DFT results

Within r²SCAN+rVV10, rock-salt Ga0.75Sc0.25N doped with 8.33 at.% B (cation basis) (stress-free, one quasi-random Ga32Sc12B4N48 cell) is found to have an effective coordination number of N of 4.0 and a mean bond length of N of 1.951 Å.

Within HSE, V_O–N complex near the a-Al2O3/a-InGaZnO4 interface (0.6 Å into the amorphous Al2O3 from interface 1) (remark: one site in one model; a lower structure may be missing; includes a wider rearrangement of the stack; not checked against measurements) is found to have a binding energy (positive if bound) relative to a free N atom (charge +2 before and after) of 1.16 eV.

the gas-phase reaction AsPhCl2 → AsCl2 + Ph was studied in ωB97M-V//PBE0-D3(BJ) (remark: not checked against measurements), where its bond dissociation enthalpy at 298 K equals 300.7 kJ/mol, its Gibbs energy of reaction at 298 K and 1 bar equals 247 kJ/mol, its Gibbs energy of reaction at 500 K and 1 bar equals 209 kJ/mol and its Gibbs energy of reaction at 700 K and 1 bar equals 171 kJ/mol.

Within rev-vdW-DF2//r²SCAN+rVV10, the reaction OH(surface) + 1/2 F2(g) → F(surface) + 1/2 O2(g) + 1/2 H2(g) on a-HfO2 surface after ligand exchange of 6.7 OH/nm² by F, starting from 6.7 OH/nm² (1.20 nm² cell) (remark: not checked against measurements; a rebuilt layer, which a real surface needn't reach; one patch of a glass that a learned potential made) is found to have a mean reaction energy (from zero up to this coverage) of -0.64 eV.

The etch step (*Si)2(*SiH)Si(OH) + H2O(g) + H2O(g) → (*Si)(*SiH)Si(OH)2 + *SiH + H2O(g) (H2O breaking the Si-Si back bond, with a second H2O as the proton's relay) on mono-H-terminated Si(100)-(2×1) (one H bonded to each dimer atom) (1.18 nm² cell) was studied in HSE06-D3(BJ)//r²SCAN+rVV10 (remark: r2SCAN+rVV10 missed its lab check on barriers), where its activation barrier (from the adsorbed state) equals 1.76 eV, its transition-state energy (relative to the separated reactants) equals 0.87 eV and its reverse barrier (from the adsorbed products) equals 1.45 eV.

Within LAK on r²SCAN geometries, an O atom (bonded to 4 In; 2.60 Å from the defect) at interstitial H (charge -1; as H on metal; nearest metals In at 1.8 Å, In at 1.9 Å, In at 3.2 Å, In at 3.3 Å and In at 3.4 Å) in amorphous In2O3 (remark: such values missed their lab check; a learned potential made the glass; usually not the lowest form at this charge; includes a lasting rearrangement of the glass; the sign means little, as η is near 1) is found to have a quadrupole coupling C_Q of ¹⁷O of 1.36 MHz.

A surface Ga atom (bonded to 3 O, and to O of the adsorbate; 1.1 Å below the adsorbate-free surface's top heavy atom) beside the adsorbed product of the step O-GaMe2* + H2O → O-GaMe(OH)* + CH4 (earlier: GaMe3 binds at O-H and loses Me as CH4) on amorphous InGaZnO4 with a surface OH density of 6.9 nm⁻² (coverage 0.86 per nm²) was studied in r²SCAN ΔSCF on r²SCAN+rVV10 geometries (remark: its lab check passed, but had no case like this; one small patch, and a learned potential made the glass; the surface is metastable, as it has a lower form; its calibration, in a metal, may not carry over; the product may have lower forms), where its core-level Ga 2p3/2 binding energy (from the vacuum level of the adsorbate-free surface, calibrated to one measured line) equals 1122.53 eV.

An O atom (bonded to 4 Ga at 1.89 to 2.22 Å) in amorphous Ga2O3 (defect-free, quenched sample 3) was studied in HSE06 on r²SCAN geometries (remark: such values missed their lab check; a learned potential made the glass), where its quadrupole coupling C_Q of ¹⁷O equals -2.58 MHz.

gaseous HfFCl3⁺ (doublet, cation of: trichlorofluorohafnium) was studied in ωB97X-D3(BJ), where its zero-point energy equals 0.148 eV, its lowest harmonic wavenumber equals 60 cm-1 and its highest harmonic wavenumber equals 716 cm-1.

Mn on the Al site at the Σ5 (310)[001] symmetric tilt grain boundary of L1_2 Al3Sc (0.95 solute atoms per nm²) was studied in PBEsol + Landauer transport (remark: the same calculation in r2SCAN missed its lab check on pure metals' clean boundaries; what a magnetic solute adds depends strongly on the functional; may not be converged), where its specific resistance added to the clean boundary's equals 0.080 fΩ m², its specific resistance equals 1.84 fΩ m², its mean electron reflection probability equals 51.7 % and its Landauer conductance per area equals 0.2807 ×10¹⁵ S/m².

Within DD-r²SCAN + one-dimensional multiphonon theory with HSE06 coupling, Mn on Ga's site next to a vacancy of Ga in wurtzite GaN (P63mc) (net spin 2 μB at charge -1 and 3 μB at charge -2) (remark: the spin is unsure; may be a broken-symmetry spin state; from an extrapolated curve; other routes probably dominate; depends on where the coupling is taken; such values missed their lab check badly, and real capture can be far faster) is found to have a direct multiphonon capture cross-section at 300 K (hole capture at charge -2) of 6.4e-22 cm².

The reaction In(CH3)2* → InCH3* + CH3* (decomposition of an adsorbed fragment; the group's CH3 moves to a surface Ge atom that is three or more bonds from its site, and its In atom bonds to a surface Ge atom that is two bonds from its site) at the two atoms of one dimer (Ge-In(CH3)2 and Ge-CH3) on otherwise unpassivated Si(001)-(2×1) with Ge in the topmost layer (2.36 nm² cell) was studied in transition-state theory on rev-vdW-DF2//r²SCAN+rVV10 (remark: r2SCAN+rVV10 missed its lab check on barriers; a state with two lone dangling bonds may have a lower, spin-polarized form), where its log10 of the rate constant of crossing the barrier in s⁻¹ (400 °C) equals 11.5, its log10 of the rate constant of crossing the barrier in s⁻¹ (600 °C) equals 11.7, its log10 of the rate constant of crossing the barrier in s⁻¹ (800 °C) equals 11.9 and its log10 of the rate constant of crossing the barrier in s⁻¹ (1000 °C) equals 12.0.

Within r²SCAN ΔSCF on r²SCAN+rVV10 geometries, an N atom (bonded to 2 H and C, and to Ti of the surface) of intact adsorbed BuNH2 on pristine TiN (100) facet (coverage 0.86 per nm²) (remark: its lab check passed, but had no case like this; the hole is probably overscreened in this small cell) is found to have a core-level N 1s binding energy (from the Fermi level, calibrated to one measured line) of 400.81 eV, a core-level N 1s binding-energy shift (relative to the substrate's own line) of 3.60 eV and a final-state (screening) part of the N 1s shift (relative to the substrate's own line) of 1.84 eV.

The reaction HfCl4 → HfCl4* (between the inhibitors) at a full inhibitor layer of trimethoxy(propyl)silane (bound by Si(nPr)(OMe)3 + H* → SiC5H13O2* + CH4O; 2.0 per nm²) on OH-terminated amorphous TiO2 (4.1 OH nm⁻²) (1.46 nm² cell) was studied in optB88-vdW//r²SCAN+rVV10 (remark: not checked against measurements; one patch of a glass that a learned potential made; the top may be a constrained point on the way into the layer), where its transition-state energy (relative to the separated reactants) equals -0.59 eV and its activation barrier (from the adsorbed state) equals 0.86 eV.

Within ωB97M-V/SMD//B3LYP-D4, the first transition state in the aqueous oxidation of the Si-Ge bond of SiH(GeH3)(OH)-GeH3 (a cluster model of SiGe) by H2O2 (3 further explicit waters, etchant at 1 mol/L, multistep oxidation; at this point: Si-O forms and H transfer) is found to have a Si-Ge Wiberg bond order (bond to the leaving group) of 0.91, an intrinsic atomic orbital charge on the central Si of 0.81 e, an intrinsic atomic orbital charge on the leaving Ge of 0.16 e and a Si-O Wiberg bond order (forming bond) of 0.32.

NH3(ads) → NH2(ads) + H(ads) on acetylacetonate-covered Ir(111) (3.1 ligands/nm²) (1.61 nm² cell, acac: acetylacetonate) was studied in r²SCAN+rVV10//rev-vdW-DF2 (remark: the same calculation in rev-vdW-DF2 missed its lab check on clean surfaces' barriers; the layer rearranges into a lower form than its reference; the layer has a lower arrangement that the search missed; the search may have missed a lower arrangement of the layer), where its reverse activation barrier from the separately adsorbed products equals 0.61 eV.

Within transition-state theory on optB88-vdW//r²SCAN+rVV10, H2 adsorbed on amorphous Ta2O5 with 4.7 OH per nm², carrying the product of O-H* + Ru(dmbd)(CO)3 → O-Ru(CO)3(dmbd·H)* (1.27 nm² cell) (remark: not checked against measurements; one patch of a glass that a learned potential made; the precursor's own reaction is doubtful; the slab has a lower form) is found to have a Arrhenius activation energy of molecular desorption (250 °C) of 0.06 eV, a log10 of the rate constant of molecular desorption in s⁻¹ (150 °C) of 11.9, a log10 of the rate constant of molecular desorption in s⁻¹ (250 °C) of 12.0, a log10 of the rate constant of molecular desorption in s⁻¹ (350 °C) of 12.1 and a log10 of the rate constant of molecular desorption in s⁻¹ (450 °C) of 12.2.

An S atom (bonded to 2 Si and Co of the surface) of reacted COS (split into CO (on Co) and S (on Co and Si)) on bare CoSi2(111), ending in a Si-Co-Si trilayer (coverage 0.91 per nm²) was studied in PBEsol ΔSCF on r²SCAN+rVV10 geometries (remark: its lab check passed, but had no case like this; other products may be lower), where its core-level S 2p3/2 binding energy (from the Fermi level, calibrated to one measured line) equals 161.41 eV.

Within RPBE on rescaled r²SCAN geometries, a free-standing 0.8 nm thick (100) film of Al (Fm-3m) (4 atomic layers, 300 K, current along [001]) (remark: not checked against measurements) is found to have a ballistic conductance per width (Fermi level shifted by -0.2 eV) of 15.3 G₀/nm, a ballistic conductance per width (Fermi level shifted by -0.1 eV) of 15.9 G₀/nm, a ballistic conductance per width (Fermi level shifted by +0.1 eV) of 16.6 G₀/nm and a ballistic conductance per width (Fermi level shifted by +0.2 eV) of 16.7 G₀/nm.

Within r²SCAN+SOC, AuCu3-type YIn3 (Pm-3m) (r2SCAN structure) is found to have a mean Fermi velocity of 9.48 ×10⁵ m/s.

Within r²SCAN+rVV10//rev-vdW-DF2, the loss of one Cl atom from adsorbed RhCl(CO)2 to the Rh(111) surface, leaving Rh(CO)2* and Cl*, at an oxygen precoverage of 9.9 atoms per nm² (1.01 nm² cell) (remark: this method puts whole depositions too far uphill; the layer rearranges into a higher form than its reference, and a lower one may exist; the search may have missed a lower arrangement of the layer; the slab's lower magnetic state isn't used) is found to have a reaction energy (each species adsorbed separately) of 0.54 eV.

Within r²SCAN, an interstitial silver atom in monoclinic ZrO2 (P2_1/c) (in the lowest form on its migration path) (remark: a rival form or path lies close; not checked against measurements) is found to have a relaxation volume (charge +1, Fermi level at the valence band top) of 11.8 Å³ and a relaxation volume (charge +1, Fermi level at the conduction band bottom) of 11.9 Å³.

Ti-site-substituted SrTiO3 in the perovskite structure (4 Zr per 8 f.u.) (one quasi-random cell, stress-free, space group Cc, pseudocubic axes a ≤ b ≤ c) was studied in LDA (remark: not checked against measurements; omits the quantum motion that keeps real SrTiO3 non-polar; includes local shifts around the defects), where its mean polar displacement of Ti along a equals 0.048 Å, its mean polar displacement of Ti along b equals 0.079 Å and its mean polar displacement of Ti along c equals 0.079 Å.

Within LAK, orthorhombic Ni2Si (r2SCAN structure, axes b < a < c) is found to have a ballistic conductance per area (across the (111) plane) of 0.652 ×10¹⁵ S/m².

the reaction SbOCl3(g) + e⁻ → SbOCl2⁺(g, rearranged) + Cl⁻(g) + e⁻ was studied in r²SCAN-D4//ωB97X-D3(BJ) (remark: not checked against measurements), where its thermochemical threshold energy at 0 K equals 8.46 eV.

an interstitial sulfur atom inside an isolated MoS2 monolayer (2H polytype) with both in-plane lattice constants expanded by 4% was studied in r²SCAN+rVV10, where its most stable charge with Fermi level in mid gap equals 0.00 e.

Within r²SCAN+rVV10//rev-vdW-DF2, N(CH3)2* dissociation to CH3NCH2* + H* over Si-terminated HfSi(210) (lattice constants b < c < a) (remark: not checked against measurements) is found to have a reaction energy (each species adsorbed separately) of 0.19 eV.

the aqueous cleavage of the Si-Si bond of Si(OH)3-SiH3 (a cluster model of silicon) by water (3 further explicit waters, in pure water, associative path) was studied in ωB97M-V/C-PCM//B3LYP-D4 (remark: this method missed its lab check), where its Gibbs energy of the product complex relative to the separated reactants (25 °C) equals -100.8 kJ/mol.

Within transition-state theory on ωB97M-V//r²SCAN+rVV10, the reaction O-H* + AlHMe2 → O-AlMe2* + H2 (AlHMe2 = hydridodimethylaluminium) on methylated amorphous SiO2 with 2.8 Si-CH3/nm² and 1.4 OH/nm² (model of SiOCH) (1.45 nm² cell, gas at 10 Pa) (remark: r2SCAN+rVV10 missed its lab check on sticking probabilities; one patch of a glass that a learned potential made; the slab may have a lower form) is found to have a log10 of the net rate per site in s⁻¹, ignoring competing reactions (150 °C) of 4.5, a log10 of the net rate per site in s⁻¹, ignoring competing reactions (250 °C) of 4.4, a log10 of the net rate per site in s⁻¹, ignoring competing reactions (350 °C) of 3.9 and a log10 of the net rate per site in s⁻¹, ignoring competing reactions (450 °C) of 3.4.

A silicon substitutional on tantalum in TaN (P-6m2) was studied in r²SCAN, where its Bader charge of Si equals 1.27 e, its magnetic moment of Si equals 0.0 μB, its relaxation volume equals -1.2 Å³, its shortest Si-N distance equals 2.03 Å and its shortest Si-Ta distance equals 2.60 Å.

Within RPBE//rev-vdW-DF2, VAl10 (Fd-3m) (remark: not checked against measurements) is found to have a harmonic free energy of formation at 200 °C of -0.080 eV/atom, a harmonic free energy of formation at 300 °C of -0.077 eV/atom and a harmonic free energy of formation at 400 °C of -0.075 eV/atom.

Within r²SCAN-D4/SMD//B3LYP-D4, Si-Br scission by HF2⁻ (aq., SiH2(SiH3)-Br cluster for post-halogen-etch Si) (3 further explicit waters, etchant at 1 mol/L, associative path) (remark: this method missed its lab check) is found to have a Gibbs energy of the reactant complex relative to the separated reactants (25 °C) of 30.5 kJ/mol, a Gibbs energy of the intermediate relative to the separated reactants (adduct, 25 °C) of -22.7 kJ/mol, a Gibbs energy of the second transition state relative to the separated reactants (Si-O forms and Si-Br breaks, 25 °C) of -1.7 kJ/mol and a Gibbs energy of the product complex relative to the separated reactants (25 °C) of -37.6 kJ/mol.